Calculated properties

Calculations on the reaction Ge2H6(g) + H* → GeH3* + GeH4(g) (exchange with a surface group; the molecule's Ge atom gives one of its own H atoms to the leaving group, and takes the surface's) at a surface Si atom on H-covered Si(001)-2×1 (surface cell area 2.36 nm²) with ωB97M-V//r2SCAN+rVV10 with a CCSD(T) cluster correction (remark: not checked against measurements) yield a precursor-state adsorption energy before reaction (negative = bound) of -0.47 eV, a ΔE$_{rxn}$ from the separated reactants to the separated products of -0.18 eV, an energy change from separated reactants to products still adsorbed on the surface of -0.39 eV and a desorption energy of the gaseous product of 0.21 eV.

Calculations on the reaction N-H* + SiMe3(NMe2) → N-SiMe3* + HNMe2 (first ligand exchange) on α-cristobalite SiO2(101) with 4.9 NH2 per nm² (1.63 nm² cell) with ωB97M-V//r2SCAN+rVV10 with a CCSD(T) cluster correction (remark: not checked against measurements; the surface is metastable, as it has a lower form) yield a precursor-state adsorption energy before reaction (negative = bound) of -0.66 eV, a ΔE$_{rxn}$ from the separated reactants to the separated products of -0.46 eV, an energy change from separated reactants to products still adsorbed on the surface of -0.90 eV and a desorption energy of the gaseous product of 0.44 eV.